compound	system	method	remark	result
N on O's site in amorphous In-Ga-Zn oxide (In:Ga:Zn = 5:1:6)	at an O site originally bonded to Zn at 1.90 Å, Zn at 1.93 Å, In at 2.09 Å	HISS	a learned potential made the glass; not checked against measurements, and a related check on crystals missed; a single hole may be bound too weakly; one site in one model	U_eff 0.71 eV
an interstitial O2 molecule in amorphous In-Zn oxide (In:Zn = 2:1)	at a site beside a void where it rests at charge 0 as a triplet O2 molecule, with O bonded to no metal, and O bonded to Zn at 2.27 Å, Zn at 2.45 Å	HSE06	a learned potential made the glass; not checked against measurements, and a related check on crystals missed; one site in one model	U_eff 0.04 eV
O vacancy in the vicinity of the a-SiO2/a-Al2O3 interface	4-coordinated site (all Al) in amorphous Al2O3, 5.2 Å away from interface 1	HISS	one site in one model; a nearby site is lower; a lower state of another sort isn't counted; includes a wider rearrangement of the stack; not converged with the cell's size; a lower structure may be missing; the same calculation in HSE06 missed its lab check	defect effective U parameter centered on charge state +1 -1.01 eV
H_i near the m-ZrO2(001)/a-SiO2 interface	in monoclinic ZrO2, 4.7 Å from interface 1, bonded to 1 O in the +1 charge state and to 3 Zr in the -1 charge state	HISS	one site in one model; the H stays a proton, with its electrons on the stack's own atoms; the same calculation in HSE06 missed its lab check	defect effective U parameter centered on charge state 0 -2.05 eV
N occupying the oxygen site in amorphous 4:1:1 In-Ga-Zn oxide	O position, pre-defect bond distances (Å): 2.00 (Ga), 2.07 (Zn), 2.27 (In), 2.30 (In)	r2SCAN	a learned potential made the glass; not checked against measurements, and a related check on crystals missed; a single hole may be bound too weakly; one site in one model; includes a lasting rearrangement of the glass	U_eff -0.30 eV
an interstitial O2 molecule in amorphous In-Ga-Zn oxide (In:Ga:Zn = 4:2:3)	at a site beside a void where it rests at charge 0 as a triplet O2 molecule, with O bonded to no metal, and O bonded to no metal	DD-PBE0	a learned potential made the glass; not checked against measurements, and a related check on crystals missed; one site in one model	U_eff 0.57 eV
self-trapped holes (a peroxide at charge +2) in amorphous In-Ga-Zn oxide (In:Ga:Zn = 2:1:1)	on atoms within a few Å of an O site at the top of the valence band, originally bonded to Zn at 1.98 Å, In at 2.15 Å, In at 2.17 Å, In at 2.32 Å	HSE06	a learned potential made the glass; not checked against measurements, and a related check on crystals missed; a single hole may be bound too weakly; one site in one model; a lower form of another sort isn't counted	U_eff -1.22 eV
an N vacancy near the interface of Si3N4 on the polar faces of GaN	3.3 Å into the GaN from interface 2, the N face, (000-1), of GaN against Si3N4, at a site bonded to 4 Ga	r2SCAN	one site in one model; the same calculation in HSE06 missed its lab check	defect effective U parameter centered on charge state +2 0.01 eV; defect effective U parameter centered on charge state +1 2.15 eV; defect effective U parameter centered on charge state 0 0.15 eV
interstitial H near the interface of amorphous Al2O3 on amorphous InGaZn4O7	1.5 Å into the amorphous Al2O3 from interface 2, bonded to 1 O at charge +1, bonded to 2 Al at charge -1	TASK	one site in one model; its depth differs with its charge; the same calculation in HSE06 missed its lab check	defect effective U parameter centered on charge state 0 -4.49 eV
O vacancy near where Al2O3 meets the (0001) face of 4H-SiC	interface 2 between 4H-SiC (C face, (000-1)) and amorphous Al2O3, 5.3 Å into the Al2O3, 3 Al nearest neighbours	r2SCAN	one site in one model; not converged with the cell's size; a lower structure may be missing; the same calculation in HSE06 missed its lab check	defect effective U parameter centered on charge state +1 -0.77 eV
interstitial C near the interface of SiO2 on the polar faces of 4H-SiC	1.0 Å into the amorphous SiO2 from interface 1, the Si face, (0001), of 4H-SiC against SiO2, bonded to 1 H + 1 O + 1 Si at charge +2, bonded to 1 O + 3 Si at charge -2	r2SCAN	one site in one model; the defect moves or rebonds away from this site; the same calculation in HSE06 missed its lab check	defect effective U parameter centered on charge state +1 -0.58 eV
N occupying the oxygen site in amorphous 2:2:1 In-Ga-Zn oxide	at the oxygen site whose three bonds to indium measured 2.05, 2.07 and 2.14 Å before defect formation	HISS	a learned potential made the glass; not checked against measurements, and a related check on crystals missed; a single hole may be bound too weakly; one site in one model	U_eff -0.04 eV
SiO2 on Si0.75Ge0.25(110) strained to Si	Si dangling bond (backed by three Si, a centre of the Pb family) near the interface, 1.0 Å into the Si0.75Ge0.25 from interface 1	HISS	one site in one model; the same calculation in HSE06 failed its lab check on Si and SiC	defect effective U parameter centered on charge state 0 1.07 eV
self-trapped holes (a peroxide at charge +2) in amorphous In-Zn oxide (In:Zn = 5:1)	on atoms within a few Å of an O site at the top of the valence band, originally bonded to Zn at 1.94 Å, In at 2.08 Å, In at 2.11 Å, Zn at 2.18 Å	HSE06 (relaxed in HSE06)	a learned potential made the glass; not checked against measurements, and a related check on crystals missed; one site in one model	U_eff -1.54 eV
(O2)_i in a-InGaZnO4 (270 K/ps quench)	cavity-adjacent position occupied in the 0 charge state by spin-triplet O2, with a 2.59 Å In–O bond and the second O uncoordinated by metal	HISS	a learned potential made the glass; not checked against measurements, and a related check on crystals missed; one site in one model	U_eff 1.06 eV
amorphous Ga2O3 with one O atom replaced by N	site-averaged	HISS	a learned potential made the glass; not checked against measurements, and a related check on crystals missed; a single hole may be bound too weakly	U_eff 0.33 eV
substitutional N on the O site in amorphous In-Zn-O (In:Zn = 1:3)	at an O site with original bond lengths of 1.95, 2.00 and 2.03 Å (Zn–O) and 2.05 Å (In–O)	HISS	a learned potential made the glass; not checked against measurements, and a related check on crystals missed; a single hole may be bound too weakly; one site in one model	U_eff -0.58 eV
oxygen vacancy near the interface of germanium (001) with GeO2	2-coordinated site (all Ge) in amorphous GeO2, 3.5 Å away from interface 2	TASK	one site in one model; the same calculation in HSE06 missed its lab check	defect effective U parameter centered on charge state +1 -0.57 eV; defect effective U parameter centered on charge state 0 2.31 eV; defect effective U parameter centered on charge state -1 0.54 eV
S on O's site near the interface of amorphous Al2O3 on monolayer MoS2	3-coordinated site (all Al) in amorphous Al2O3, 1.0 Å away from interface 1	r2SCAN+rVV10	one site in one model; includes a wider rearrangement of the stack; not converged with the cell's size; the same calculation in HSE06 missed its lab check	defect effective U parameter centered on charge state +1 -0.20 eV
Si dangling bond back-bonded to three O atoms near the Si(111)/SiO2 interface, model 2	a-SiO2 side of interface 1, d = 1.2 Å	r2SCAN	one site in one model; a nearby site is lower; a lower state of another sort isn't counted; the same calculation in HSE06 missed its lab check	defect effective U parameter centered on charge state 0 1.34 eV
O vacancy near the interface of SiO2 on Si3N4	2-coordinated site (all Si) in amorphous SiO2, 0.4 Å away from interface 1	HISS	one site in one model; not converged with the cell's size; the same calculation in HSE06 missed its lab check	defect effective U parameter centered on charge state +1 -0.54 eV
nitrogen vacancy near the Al2O3/GaN(0001) interface	depth 6.1 Å in GaN, interface 2 = N-polar (000-1) GaN meeting Al2O3, 4 Ga nearest neighbours	HSE06	one site in one model; this method missed its lab check	defect effective U parameter centered on charge state +1 2.50 eV; defect effective U parameter centered on charge state 0 0.08 eV
substitutional N on the O site in amorphous In-Zn-O (In:Zn = 1:2)	at an O site with original bond lengths of 1.92, 1.99 and 2.08 Å (Zn–O) and 2.10 Å (In–O)	HSE06	a learned potential made the glass; not checked against measurements, and a related check on crystals missed; a single hole may be bound too weakly; one site in one model	U_eff -1.13 eV
near-interface In_Hf in an a-HfO2/a-InGaZn4O7 stack	5-coordinated site (all O) in amorphous HfO2, 0.7 Å away from interface 1	r2SCAN	one site in one model; the same calculation in HSE06 missed its lab check	defect effective U parameter centered on charge state 0 0.13 eV